Formula	Space group	Case	Theory	Remark	Result
gaseous TiCl4(py)	-	name: tetrachloro(pyridine)titanium	ωB97M-V//ωB97X-D3(BJ)	-	C 2p contribution to the orbital from which the electron is removed in vertical ionisation 87 %; Cl 3p contribution to the orbital from which the electron is removed in vertical ionisation 10 %; r.m.s. radius of the orbital that loses an electron on vertical ionisation 2.1 Å
SrTiO3(001) (tetragonal, TiO2-terminated), bare before adsorption of 0.8 HBr per nm²	-	1.21 nm² surface cell	r2SCAN+rVV10	from a provisional projection	mean Br-Ti ICOHP for added bromine bonded to 1 Ti -3.99 eV; mean ICOBI per Br–Ti bond, added Br with 1 Ti neighbors 0.90
am-In2O3	-	O atom (bonded to 4 In; 3.34 Å from the defect) at interstitial H (charge -1; as a hydroxyl; nearest metals In at 2.6 Å, In at 2.7 Å, In at 2.7 Å, In at 2.9 Å and In at 2.9 Å)	HSE06 on r2SCAN geometries	such values missed their lab check; a learned potential made the glass; metals trap two of the electrons, and in HSE06 such forms are almost never as stable as charge +1; includes a lasting rearrangement of the glass	C_Q (e²qQ/h) of ¹⁷O 2.22 MHz
amorphous In-Ga oxide (In:Ga = 1:2)	-	O vacancy (charge +1; the missing O was bonded to 3 Ga; nearest metals Ga at 1.6 Å, Ga at 1.8 Å, Ga at 2.1 Å, In at 3.1 Å and Ga at 3.6 Å)	LAK on r2SCAN geometries	not checked against measurements; a learned potential made the glass; it may ionize in a larger cell; this form is never the stable one in HSE06	standard deviation of the full EPR spectrum due to In, Ga and H hyperfine splittings 48.5 mT; overall ESR hyperfine broadening from In, Ga and H nuclei (standard deviation σ, single dominant nucleus excluded) 36.8 mT; spin participation ratio (as a fraction of a cell of about 180 atoms) 0.060
rutile germanium(IV) oxide	No. 136	Ru atom occupying a Ge lattice site (RuGe), overall spin moment 2 μB when the defect charge is 0, 1 μB when it is -1	DD-r2SCAN	-	trap level E_t − E_v (-1/0) 3.46 eV; trap depth E_c − E_t (-1/0) 1.54 eV
(10-10)-oriented GaN with a clean surface	-	etch step *GaCl + Cl2(g) → *GaCl-Cl + Cl (on 1 N), where Cl is shared with Ga (Cl2 splitting its Cl-Cl bond; once the site has reacted with 1 Cl2), 0.99 nm² surface cell	ωB97M-V//r2SCAN+rVV10	not checked against measurements	initial-state adsorption energy E_ads (negative values indicate binding) -0.35 eV
CdTe:P (F-43m, N_P = 2.3×10²⁰ cm⁻³, 1.56% of Te sites)	-	ordered array of charge-neutral dopants, undoped lattice constants from r2SCAN+rVV10	r2SCAN	the same calculation in HSE06 missed its lab check	relative change in the optical effective mass due to spin-orbit coupling for the undoped host at the same hole density in the rigid-band approximation 2 %
amorphous HfOF2 (a-HfOF2)	-	ligand transfer F* + SiCl2(CH3)2 → Cl* + SiFCl(CH3)2, which hands Cl to a top Hf atom (originally bonded to 6 F), 1.39 nm² surface cell	ωB97M-V//r2SCAN+rVV10	r2SCAN+rVV10 missed its lab check on barriers; a more strongly bound state lies off this path; one site of one small amorphous model; the barrier may be largely the molecule's release from another site	E_a,overall (largest rise from any state to a later one, incl. desorption) 0.99 eV
the reaction TiCpCl3* → Ti(cyclo[CCHCHCHCH])Cl3* + H* on Si-terminated C54-TiSi2(111) precovered with 13.9 H per nm²	-	1.36 nm² cell	harmonic transition-state theory on r2SCAN+rVV10//rev-vdW-DF2	the same calculation in rev-vdW-DF2 missed its lab check on clean surfaces' barriers; the surface itself rearranges; the layer rearranges into a higher form than its reference, and a lower one may exist; may include a further rebuilding of the surface; no saddle was found on the path; may be too fast, as any rise to the separated fragments isn't counted	log10 of the rate constant of the forward reaction in s⁻¹ at 200 °C -2.6; log10 of the rate constant of the forward reaction in s⁻¹ at 300 °C 0.0; log10 of the rate constant of the forward reaction in s⁻¹ at 400 °C 1.9; log10 of the reactive sticking coefficient at 300 °C, neglecting site blocking by the layer -12.4
periclase (magnesium monoxide)	-	Tc atom occupying a Mg lattice site (TcMg), charge +2, spin 3/2, about Oh symmetry, nucleus: Mg with 6 O at 2.05 to 2.15 Å, 3.04 Å from the atom with the most spin, mean of 12 alike	PBEsol on HSE06 geometries	the isotropic part lacks core polarization	²⁵Mg isotropic hyperfine coupling constant -0.83 MHz; ²⁵Mg axial hyperfine parameter b (A∥ = a + 2b) -0.17 MHz
zinc-blende gallium monoarsenide	No. 216	complex formed by a Ga vacancy and a Sn atom occupying a Ga lattice site (VGa–SnGa), charge 0, spin 1, about Cs symmetry, nucleus: As with 3 Ga at 2.44 to 2.46 Å, with the most spin	PBEsol on HSE06 geometries	probably depends on the cell's size; rough, as it's sensitive to the k-mesh	eQV_zz/h at the ⁷⁵As nucleus 19.8 MHz
(010) YF3 surface	-	reaction YBr* + F* + SiBr4(g) → YBr2* + SiFBr3(g) at a top Y atom (originally bonded to 8 F), 1.66 nm² surface cell	HSE06-D3(BJ)//r2SCAN+rVV10	not checked against measurements	reaction energy of the ligand uptake step -0.50 eV
amorphous indium gallium zinc oxide with an atomic ratio of In:Ga:Zn = 2:1:3	-	In atom (bonded to 6 O; 2.50 Å from the defect) at interstitial H (charge -1; as a hydroxyl; nearest metals Zn at 2.3 Å, In at 2.5 Å, Zn at 2.6 Å, In at 2.8 Å and In at 2.8 Å)	HSE06 on r2SCAN geometries	such values missed their lab check, which had only other elements; a learned potential made the glass; it may ionize in a larger cell; metals trap two of the electrons, and in HSE06 such forms are almost never as stable as charge +1; the sign means little, as η is near 1	¹¹⁵In C_Q 73 MHz
SiH4 adsorbed on Ru/Si-terminated CsCl-type RuSi(110) precovered with 13.4 O per nm²	-	0.97 nm² cell	optB88-vdW//rev-vdW-DF2	the same calculation in rev-vdW-DF2 missed its lab check on clean surfaces; the surface itself rearranges; the layer rearranges into a lower form than its reference; it may split as it lands; an adsorbed state may be short-lived; may include a further rebuilding of the surface; it binds differently on the clean surface	coverage-induced change in adsorption energy from the clean surface (positive if weaker) 1.06 eV
three-coordinated Si defect (2 × Si, 1 × O neighbors) near the interface of Si(001) with HfO2	-	0.6 Å into the Si from interface 2, the lower (001) face of Si against HfO2, total charge 0, reaction: Si• + HCl → Si-Cl + H	HISS	one path at one site in one model; not checked against measurements	reaction energy ΔE_r with non-interacting reactants and non-interacting products 0.34 eV
a-InZnO (In:Zn = 5:1)	-	In atom (bonded to 5 O; 3.82 Å from the defect) at interstitial H (charge +1; as a hydroxyl; nearest metals Zn at 2.5 Å, In at 2.6 Å, In at 2.7 Å, In at 2.9 Å and In at 3.1 Å)	HSE06 on r2SCAN geometries	such values missed their lab check, which had only other elements; a learned potential made the glass	¹¹⁵In C_Q 168 MHz
OH-terminated amorphous Ta2O5 (4.7 OH nm⁻²)	-	surface O atom (bonded to Ta, and to Al of the adsorbate; 0.2 Å below the adsorbate-free surface's top heavy atom) beside the adsorbed product of the step O-H* + O-AlMeCl* → (O)2AlCl* + CH4 (earlier: AlMe2Cl monomer binds at O-H and loses Me as CH4), at a coverage of 0.79/nm²	r2SCAN ΔSCF on r2SCAN+rVV10 geometries	its lab check passed, but had no case like this; one small patch, and a learned potential made the glass; the surface is metastable, as it has a lower form; the product may have lower forms	O 1s core-level binding energy (CLBE, from the surface's pre-adsorption vacuum level, aligned to one measured peak) 535.01 eV; O 1s BE shift from the substrate signal -0.22 eV; O 1s initial-state shift vs. the substrate line -0.70 eV; relaxation contribution to the O 1s chemical shift with respect to the substrate peak 0.48 eV
Na at an W site in a-Ni55W45	-	mean across local environments, one per site	RPBE on r2SCAN geometries	not checked against measurements; a learned potential made the glass; only 1 site gave a value	substitution energy with bulk Na and bulk W as reference states 2.64 eV
trimolybdenum silicide	No. 223	Os atom occupying a Mo lattice site (OsMo)	PBEsol on r2SCAN geometries	not checked against measurements	Os impurity formation energy, referenced to bulk Os and bulk Mo 0.94 eV
hydroxylated wurtzite ZnO(0001), with 5.6 bridging OH per nm²	-	surface O atom (bonded to 3 Zn, and to In of the adsorbate; level with the adsorbate-free surface's top heavy atom) beside the adsorbed product of the step O-H* + InCp → O-In* + CpH, coverage 0.92 per nm²	r2SCAN on r2SCAN+rVV10 geometries	the slab has an unscreened polarization field; the product may have lower forms	Bader effective charge of oxygen in the ground state -1.26 e; Bader atomic charge q(O) in the core-hole final state, hole charge counted -0.82 e
amorphous indium gallium zinc oxide with an atomic ratio of In:Ga:Zn = 3:1:2	-	O atom (bonded to 3 In and 1 Ga; 2.97 Å from the defect) at an O vacancy with one H 4.4 Å away (charge -1; as H on metal; the missing O was bonded to 3 In; the metals nearest to the vacant site are In at 1.5 Å, In at 2.2 Å, Ga at 2.5 Å, In at 2.7 Å and In at 3.5 Å)	LAK on r2SCAN geometries	such values missed their lab check; a learned potential made the glass; it may ionize in a larger cell; metals trap two of the electrons, and in HSE06 such forms are almost never as stable as charge +1; includes a lasting rearrangement of the glass	C_Q (e²qQ/h) of ¹⁷O 2.51 MHz
a-InGaO (In:Ga = 1:1)	-	O atom (bonded to 1 In and 2 Ga at 1.82 to 2.09 Å), defect-free quenched configuration #6	LAK on r2SCAN geometries	such values missed their lab check; a learned potential made the glass	C_Q (e²qQ/h) of ¹⁷O 4.68 MHz
bare bixbyite Y2O3(111) surface	-	ligand transfer O* + SiF4 → O-SiF3* + F*, which hands F to a top Y atom (originally bonded to 5 O), 1.94 nm² surface cell	ωB97M-V//r2SCAN+rVV10	not checked against measurements; the ligand ends on another atom	E(product) − E(separated reactants) -2.94 eV
amorphous Ga2O3	-	O atom (bonded to 3 Ga; 2.67 Å from the defect) at an O vacancy holding one H (charge +1; as H on metal; the missing O was bonded to 3 Ga; nearest metals Ga at 1.8 Å, Ga at 2.2 Å, Ga at 2.3 Å, Ga at 3.1 Å and Ga at 3.6 Å)	LAK on r2SCAN geometries	such values missed their lab check; a learned potential made the glass	C_Q (e²qQ/h) of ¹⁷O 5.39 MHz